[r2SCAN+rVV10] Na2PtBr4 (space group I4/mmm): volume = 27.5 Å³ per atom
[r2SCAN+rVV10] Ag3TeS3I (space group R3m): volume = 26.1 Å³ per atom